First-principles data

Compound & Space group & Method & Remark & Energy of formation [eV/atom] \\
\hline
MgPbSnSe3 & P3m1 & DFT-LDA & doubtful: it includes the strain energy of another functional's geometry & -0.69 \\
Mn1 Pd2 Pt2 Zn3 & Pmmm, #47 & DFT-LDA & doubtful: it includes the strain energy of another functional's geometry & -0.41 \\